Simulation summary

* CsSe3YZn (Cmcm, no. 63): r2SCAN+rVV10 ρ_calc 4.90 g/cm³, signed distance to the hull of all other phases (positive above) -27 meV atom⁻¹, E_coh per atom 4.15 eV per atom; vs expt.: density 4.864 g/cm³ (orthorhombic, 153 K, calculated from lattice parameters, X-ray)
* BiInTeSe2 (R3m): r2SCAN+rVV10 ρ_calc 6.97 g/cm³, signed distance to the hull of all other phases (positive above) 68 meV atom⁻¹, E_coh per atom 3.06 eV per atom
* ThCoH6 (R-3m): r²SCAN ρ_calc 7.89 g/cm³, signed distance to the hull of all other phases (positive above) -51 meV atom⁻¹, E_coh per atom 3.49 eV per atom, electronic density of states at the Fermi level N(EF) 0.10 per eV per atom
* Ag3Mg2Sr (P6/mmm, no. 191): r²SCAN ρ_calc 5.59 g/cm³, electronic density of states at the Fermi level N(EF) 0.421 per eV per atom